DFT results

With DFT (LDA), we obtain for wurtzite SiGe (P63mc) a lowest optical phonon at the zone centre (negative if imaginary) of 66.74 cm⁻¹.
With HSEsol, we obtain for Mg1 Pb5 Te7 Zn1 (R3m) a calculated band gap of 0.94 eV.
Calculations on C4 Hf1 Nb1 Ta2 (Pmmm) (keeping the VTa2NbC4 lattice) with DFT-PBEsol yield a calculated band gap of 0.00 eV.
Calculations on Cd3 Pb1 Se1 Te3 (R3m) with DFT-r2SCAN yield a hole mass (harmonic mean over directions) of 0.526 m_e.
Calculations on BaLaAg2Sn2 (P-3m1) with DFT-PBEsol yield an elastic constant C33 of 57.28 GPa, an elastic constant C44 of 22.77 GPa, a Drude plasma energy (mean over directions) of 2.664 eV, a Drude plasma energy (in the basal plane) of 2.946 eV, a Drude plasma energy (along c) of 1.984 eV and a resistivity times mean free path, ρλ (mean over directions) of 33.53 10⁻¹⁶ Ω m².
With DFT-PBEsol, we obtain for Ca1 Rb2 Se4 Th1 (P2/m) a lowest optical phonon at the zone centre (negative if imaginary) of 55.48 cm⁻¹, a mean electronic relative permittivity of 5.122 and a long-wavelength refractive index (mean over directions) of 2.263.
As measured, unstrained CdSe (P63mc) has a band gap of 1.7 eV (300 K). With HSEsol, we obtain for wurtzite cadmium selenide (under biaxial strain of +1% in the (10-10) plane) a calculated smallest direct gap of 1.403 eV, an energy relative to the unstrained cell of 1.286 meV/atom and a mean in-plane stress, positive in tension of 0.753 GPa.
Calculations on Bi4 Mg5 Sr1 (P-3m1) with DFT-r2SCAN yield a lowest optical phonon at the zone centre (negative if imaginary) of 33.21 cm⁻¹, a mean lattice thermal conductivity at 300 K of 1.149 W/(m K), a lattice thermal conductivity across the c axis at 300 K of 1.126 W/(m K), a lattice thermal conductivity along the c axis at 300 K of 1.195 W/(m K) and a mean lattice thermal conductivity at 300 K with a single isotope of each element of 1.158 W/(m K).
With DFT (LDA), we obtain for Ge1 Zr2 (I4/mcm) a volume of 18.9 Å³/atom.
Calculations on ZnHgO2 (C2/c) (-4.5% biaxial strain in the (001) plane) with CHGNet 0.3.0 (machine-learned potential) yield an energy relative to the unstrained cell of 18.23 meV/atom and a mean in-plane stress, positive in tension of -4.324 GPa.
With HSE06+D3(BJ), we obtain for S2 Se2 Te1 Ti1 (P-1) a calculated band gap of 0.46 eV.
Calculations on Mg2Ti4CN (P-3m1) with DFT-r2SCAN yield a volume of 15.0 Å³/atom.
Calculations on Ge3 Pt6 Si1 (C2/m) (uniaxial strain ∥ [100]: +0.8%) with PET-OMAD-S (machine-learned potential) (remark: without LO-TO splitting) yield a top optical phonon of 284 cm-1.
Calculations on Bi1 Nd2 O2 (I4/mmm) with DFT-HSE06 yield a density of states within about 0.2 eV of the Fermi level of 0.742 states/eV per atom, a spin polarisation near the Fermi level of 84.65 % and a largest spin moment on one atom of 3.035 μB.
Calculations on lithium hexafluorogermanate (Li2GeF6) (P-31m) with TM yield an energy of formation of -2.82 eV/atom.
In experiments on unstrained MgSiO3 (enstatite, Pbca), the thermal conductivity is 4.47 W/(m K) (293 K). With PET-OMat-S+D3(BJ) (machine-learned potential), we obtain for magnesium metasilicate post-perovskite (Cmcm) (uniaxial strain ∥ [010]: -1%) a mean lattice thermal conductivity at 300 K of 18.75 W/(m K) and a mean lattice thermal conductivity at 300 K with a single isotope of each element of 19.10 W/(m K).
With DFT-PBEsol, we obtain for Al5 As4 Ga3 Sb4 (R3m) a bulk modulus of 59 GPa.
With optB86b-vdW, we obtain for Mg1 Pt2 Sr1 Ta1 (I-4m2) an energy of formation of -0.57 eV/atom.
Calculations on Ge2 Mo3 Si1 V3 (P-62m) with r2SCAN+SOC yield an energy of formation of -0.29 eV/atom.
With SevenNet-l3i5 (machine-learned potential), we obtain for As2 Cd1 Hf1 (R-3m) a bulk modulus of 68 GPa.
With optB88-vdW, we obtain for Mg2SnGeP4 (I-4) (remark: doubtful) a mean electron mass of 0.16 m_e.
With PET-OMat-S (machine-learned potential), we obtain for rubidium hydrogen sulfide (RbHS) (Cmc2_1) (at 3 GPa) an enthalpy relative to the Cmcm structure of 2.110 meV/atom.
Calculations on zinc metasilicate (ZnSiO3) (R3c) with DFT-PBEsol yield a hole mass (harmonic mean over directions) of 1.985 m_e, a shear modulus (Hill average) of 146.0 GPa, a Young's modulus (Hill average) of 366.5 GPa, an elastic constant C11 of 511.2 GPa and an elastic constant C12 of 191.7 GPa.
Calculations on Al2 Cr1 N3 Y6 (C2/m) with PET-OMat-S (machine-learned potential) (remark: not the ground state) yield a shear modulus (Hill average) of 39.51 GPa, a Young's modulus (Hill average) of 100.6 GPa, a highest zone-centre vibration of the computed cell of 394.8 cm⁻¹, a Poisson's ratio (Hill average) of 0.274, a longitudinal speed of sound in a polycrystal of 5.190 km/s and a transverse speed of sound in a polycrystal of 2.898 km/s.